RbTlI2Br2 (C2/c) / GW (G0W0@r2SCAN) / theoretical electronic band gap 3.45 eV
MgMn4Ge3 (P63/mmc) / r²SCAN / theoretical electronic band gap 0.00 eV